Within RPBE on r2SCAN+rVV10 geometries, one Pt atom on free-standing graphene with a single C vacancy whose 3 rim atoms are replaced by N (remark: not checked against measurements; assumes that the spin changes freely) is found to have a cross-layer diffusion barrier starting at the landing site of 2.34 eV. Within RPBE on r2SCAN+rVV10 geometries, single Al atom on a freestanding 1L graphene sheet with no defects (remark: not checked against measurements) is found to have a cross-layer diffusion barrier starting at the landing site of 8.01 eV. single Ta atom on free-standing ML 1T-PtSe2 with a top-bottom Se vacancy pair at the shortest possible separation was studied in r2SCAN+rVV10 (remark: not checked against measurements; a trap on the path costs more to leave), where its cross-layer diffusion barrier starting at the landing site equals 0.86 eV. single Ga atom on free-standing ML 1T-TiS2 with a top-bottom S vacancy pair at the shortest possible separation was studied in RPBE on r2SCAN+rVV10 geometries (remark: not checked against measurements; the empty opening is metastable; assumes that the spin changes freely), where its cross-layer diffusion barrier starting at the landing site equals 1.73 eV. Within r2SCAN+rVV10, single Nb atom on free-standing graphene with a six-atom vacancy (one ring removed) whose 6 edge atoms are each terminated by one F (remark: not checked against measurements; a trap on the path costs more to leave) is found to have a cross-layer diffusion barrier starting at the landing site of 0.52 eV. Within RPBE on r2SCAN+rVV10 geometries, single Pb atom on freestanding 1H-phase MoS2 monolayer with two S vacancies on opposite faces at nearest sites (remark: not checked against measurements) is found to have a cross-layer diffusion barrier starting at the landing site of 4.98 eV. one Mg atom on free-standing monolayer 1T-PtSe2 with two Se vacancies, one in each face and as close as they can be was studied in rev-vdW-DF2 on r2SCAN+rVV10 geometries (remark: not checked against measurements; leaving the opening costs more), where its cross-layer diffusion barrier starting at the landing site equals 1.05 eV. Ag adatom on a free-standing graphene monolayer with one missing C atom was studied in r2SCAN+rVV10 (remark: not checked against measurements), where its cross-layer diffusion barrier starting at the landing site equals 2.91 eV and its through-sheet diffusion barrier from the deepest site equals 2.94 eV.